Simulation summary

1. a single Ag adatom on Hf(0001): transition-state theory on PBEsol (remark: the same calculation in r2SCAN+rVV10 missed its lab check on barriers; only a scale, as the barrier is under 3 kT) per-path rate constant for hopping in the lowest-barrier direction at 250 °C 1.2e+11 s⁻¹, per-path rate constant for hopping in the lowest-barrier direction at 400 °C 2.1e+11 s⁻¹
2. amorphous In-Zn oxide (In:Zn = 2:1), O atom (neighbours Zn at 1.98 Å (which has 4 O), In at 2.11 Å (5 O), In at 2.16 Å (5 O), In at 2.22 Å (5 O)), defect-free, quenched sample 4, 1 eV broadening, energy scale calibrated to ZnO's measured peak: r2SCAN with half a core hole (remark: such values missed their lab check; a learned potential made the glass) E_onset (O K-edge, σ = 0.25 Mb) 531.89 eV, centroid energy of the O K-edge absorption spectrum between 528 and 548 eV 538.42 eV, energy position of peak 1 of 2 in the O K-edge X-ray absorption near-edge structure 533.5 eV, position of the 2nd of 2 oxygen K-edge absorption peaks 538.3 eV
3. dissociation of adsorbed Ni(CO)4 into adsorbed Ni(CO)3 and CO on Si-terminated NiSi2(111) with 5.2 preadsorbed H atoms per nm², 1.15 nm² surface supercell: harmonic transition-state theory on r2SCAN+rVV10//rev-vdW-DF2 (remark: the same calculation in rev-vdW-DF2 missed its lab check on clean surfaces' barriers; any barrier to entering the layer is left out; may be too fast, as any rise to the separated fragments isn't counted) log10 of the reactive sticking coefficient at 300 °C, neglecting site blocking by the layer -3.2
4. amorphous In-Ga-Zn oxide (In:Ga:Zn = 1:2:1), O atom (bonded to 3 In and 1 Ga; 3.65 Å from the defect) at interstitial H (charge -1; as a hydroxyl; nearest metals In at 2.7 Å, In at 2.9 Å, Ga at 3.1 Å, Ga at 3.2 Å and In at 3.2 Å): LAK on r2SCAN geometries (remark: such values missed their lab check; a learned potential made the glass; metals trap two of the electrons, and in HSE06 such forms are almost never as stable as charge +1; includes a lasting rearrangement of the glass) ¹⁷O NMR quadrupolar coupling parameter C_Q -4.17 MHz
5. EtSH adsorbed on zinc-blende ZnS(110), with one H2S for each top Zn, a third of them split into SH and H, coverage 0.82 per nm², reacted: its S on 1 Zn, H2S came loose from the slab, and in the surface 1 S-Zn bond opened: HSE06-D3//r2SCAN+rVV10 (remark: not checked against measurements; other products may be lower) E_ads for reactive adsorption from the gas phase (negative if exothermic) -0.58 eV
6. Cd single atom + V_Se(top) + V_Se(bottom), same column, in free-standing 1H-MoSe2 monolayer: HSE06+rVV10 on r2SCAN+rVV10 geometries (remark: not checked against measurements; assumes that the spin changes freely) penetration barrier through the sheet from the landing site 1.35 eV
7. polar orthorhombic (Pca21) ZrO2 with Al on 6.25% of the cation sites and Ta on 6.25% of the cation sites, (001) film at 0% biaxial strain, one quasi-random Zr28Al2Ta2O64 cell, uniform polarization reversal with the polar and spacer layers swapping roles: HSE06 on r2SCAN+rVV10 geometries theoretical VBM–CBM gap (at the transition state) 5.29 eV
8. α-quartz SiO2, phosphorus–boron defect pair (PSi–BSi), overall spin moment 1 μB when the defect charge is +1, 0 μB when it is 0, metastable arrangement when it is 0: DD-r2SCAN mass-weighted displacement ΔQ between charge states +1 and 0 4.05 amu^½ Å, maximum ionic displacement between the +1 and 0 charge states 0.59 Å
9. zinc-blende GaP (F-43m, cubic), phosphorus self-interstitial (P_i), charge 0, Cs symmetry, local vibrational mode: the 3rd highest of 3 found about its light atoms, mostly of atoms other than the defect's P, in a phonon gap: RPBE at r2SCAN's lattice (remark: its lab check passed, but had no case like this) harmonic wavenumber for a supercell of 64 lattice sites with single-k-point sampling 289 cm⁻¹
10. amorphous-phase Ga2O3, O atom (bonded to 4 Ga at 1.91 to 2.25 Å), no defects, quench #5: LAK on r2SCAN geometries (remark: such values missed their lab check; a learned potential made the glass; the sign means little, as η is near 1) ¹⁷O NMR quadrupolar coupling parameter C_Q 2.10 MHz
11. rutile SnO2, nickel incorporated on the tin sublattice (NiSn), spin state with total moment 3 μB for defect charge -1 and 2 μB for defect charge -2: r2SCAN + one-dimensional multiphonon theory with HSE06 coupling (remark: the spin is unsure; from an extrapolated curve; other routes probably dominate; such values missed their lab check badly, and real capture can be far faster) hole capture cross-section σp at room temperature via direct multiphonon emission, defect charge q = -2 before capture 9.6e-17 cm²
12. aqueous cleavage of the Si-Ge bond of Si(OH)2-Ge on an edge of a ten-atom cage cut from silicon and capped with H, as on a (100) face, with Si elsewhere (a cluster model of SiGe) by water, 3 additional explicit water molecules, pure water, associative mechanism: ωB97M-V/C-PCM//B3LYP-D4 (remark: this method missed its lab check) Gibbs free energy of the reactant complex relative to the separated reactants at 25 °C 13.9 kJ/mol, Gibbs free energy of the first transition state (Si-O bond formation) relative to the separated reactants at 25 °C 57.5 kJ/mol, free energy of intermediate 1 (adduct) at 25 °C with respect to the separated reactants 53.1 kJ/mol, G(TS2) − G(separated reactants) for Si–Ge bond breaking with H transfer at 25 °C 57.3 kJ/mol, ΔG(IM2) relative to isolated reactants (bond cleaved, new group on central atom, T = 25 °C) 52.8 kJ/mol, TS3 Gibbs energy vs. free reactants (2 H transfers, 25 °C) 60.1 kJ/mol
13. Mo3Si (Pm-3n, cubic), Cr in solid solution, chemical potentials bounded by the elemental phases or spontaneous vacancy formation, competing compounds not considered: RPBE on r2SCAN geometries (remark: not checked against measurements) activation energy for interstitial diffusion at equilibrium under Mo-rich conditions, referenced to the most stable site 6.13 eV, activation energy for interstitial diffusion at equilibrium under Si-rich conditions, referenced to the most stable site 6.54 eV
14. amorphous indium gallium oxide with an atomic In:Ga ratio of 1:2, O atom (neighbours Ga at 1.94 Å (which has 6 O), In at 2.19 Å (5 O), In at 2.22 Å (6 O), In at 2.27 Å (6 O); 2.46 Å from the defect) at interstitial H (charge -1; as H on metal; nearest metals In at 1.7 Å, In at 2.3 Å, Ga at 3.0 Å, In at 3.1 Å and Ga at 3.1 Å): LAK on r2SCAN geometries (remark: such values missed their lab check; a learned potential made the glass; usually not the lowest form at this charge) ¹⁷O NMR quadrupolar coupling parameter C_Q -2.57 MHz, electric field gradient asymmetry parameter 0.33
15. NbC (Fm-3m, cubic), O at a vacancy trap on the Nb sublattice: r2SCAN meta-GGA (remark: not checked against measurements) log10 of the vacancy-to-host-atom ratio at which half of the oxygen is trapped at 100 °C -50.2, log10 of the vacancy-to-host-atom ratio at which half of the oxygen is trapped at 400 °C -27.9, log10 of the vacancy-to-host-atom ratio at which half of the oxygen is trapped at 800 °C -17.5
16. diamond cubic Si (Fd-3m, cubic), nickel–tin defect pair (Ni_i–Sn_Si), charge +1, spin 1/2, about Cs symmetry, nucleus: Si with 4 Si at 2.36 Å, 5.9 Å from the atom with the most spin, mean of 2 alike: DD-PBE0 on HSE06 geometries (remark: sensitive to the k-mesh) atomic spin population (Voronoi partitioning) 0.017 electrons